Compound  Symmetry  Case  Functional  Remark  Result  observed
Ag4Ge2S4TeSe  #8  -  PBEsol  -  cell volume per atom 23 Å3/atom  -
Ti3Ir  Immm  (010) surface, 6.6 Å film  r2SCAN+SOC  -  density of states within about 0.2 eV of the Fermi energy 1.427 states/eV per atom  -
ZnGeN2  R3m  (11-20) surface, 9.6 Å film  LDA  -  ionization energy 5.6 eV  -
D019 MoIr3  -  -  HSE06  -  calculated band-gap energy 0.0 eV  -
Ba2GeAs2  #14  point defect Se_As (site 2 of 2), 1 of 16 replaced  AM05  doubtful: it includes the strain energy of another functional's geometry  ΔE_sub -0.8 eV  -
orthorhombic AgInS2  -  -  MS1  doubtful: it includes the strain energy of another functional's geometry  E_f -0.4 eV/atom  -
NbRuNiAl(110) surface  #216  8.6-Å-thick slab  HSE06  doubtful: it includes the strain energy of another functional's geometry  surface energy per unit area 2.0 J m-2  -
Ta3Nb2Au(110) surface  #123  9.4-Å-thick slab  HSE06  doubtful: it includes the strain energy of another functional's geometry  surface energy per unit area 2.4 J m-2  -
Pb5STe4  R-3m  -  r2SCAN  -  calculated band-gap energy 0.9 eV  -
MnAl12  Im-3  Fe substituting for Mn, 1 in 4  r2SCAN  -  density of states within about 0.4 eV of the Fermi energy 0.274 states/eV per atom  -
Zr2TaC2N(11-20) surface  #156  8.1-Å-thick slab  r2SCAN  -  density of states within about 0.2 eV of the Fermi energy 0.356 states/eV per atom  -
MnAl  #123  -  LDA  -  density of states within about 0.4 eV of the Fermi energy 0.643 states/eV per atom; spin polarization near EF -37.06 %; maximum spin magnetic moment on a single atom 2.248 μ_B  MnAl (τ, P4/mmm): ordered moment 1.94 μB (for Mn)
CrAl7  #225  point defect V_Al^0 (next to 10 Al and 2 Cr), supercell size: 32 atoms  rev-vdW-DF2  doubtful  net μ_spin per cell 11.9 μ_B  -
Ga5AlN3Sb3  #8  -  HSE12  doubtful: the k-mesh, or the interpolation on it, may be too coarse  calculated width of the largest electronic gap close to EF 0.954 eV; calculated HOMO-LUMO energy gap ΔEHL 0.954 eV  -
Rb2WClI4Br  #107  -  r2SCAN  -  E_f -1.1 eV/atom  -
BeZn2Se3  #156  -  mBEEF  -  calculated band-gap energy 2.6 eV  -
Ti3AlN2 MAX phase  -  point defect V_Al^0, supercell size: 48 atoms  PBEsol  -  density of states within about 0.4 eV of the Fermi energy 0.553 states/eV per atom  -
AgAuS2  #12  -  PBEsol  doubtful: it relaxed to a cell whose proportions differ from the given one's by over 8%  density of states within about 0.4 eV of the Fermi energy 0.168 states/eV per atom  -
Ca2IrRhZn4  #38  -  LDA  -  calculated band-gap energy 0.0 eV  -
Hf3Ni2Zn9  Immm  (001) surface, 10.9 Å film  r2SCAN  -  average nearest-neighbour interatomic distance 2.493 angstrom; height difference between the highest and lowest nuclei in the film 9.417 angstrom; minimum nearest-neighbour distance 2.409 angstrom  -
KHS(110) surface  #26  4.1-Å-thick slab  rSCAN  doubtful: it includes the strain energy of another functional's geometry  surface energy per unit area 0.1 J m-2  -
Sb4SeTe5  #160  point defect Ge_Sb (site 2 of 4), 1 of 16 replaced  r2SCAN+D3(BJ)  -  ΔE_sub 0.3 eV  -
In2GaAl3Sb6  #156  point defect V_In^0 (site 2 of 2), supercell size: 36 atoms  WC  doubtful: the moment doesn't fit the electron count, so bands are partly filled on this k-mesh  calculated HOMO-LUMO energy gap ΔEHL 0.000 eV  -
delta3-MoN  -  -  OFR2  -  density of states within about 0.4 eV of the Fermi energy 0.396 states/eV per atom  -